{"compound": "Ta3Ir12Ge2", "space_group": "P21/m", "method": "r²SCAN", "E_form [eV per atom]": -0.55}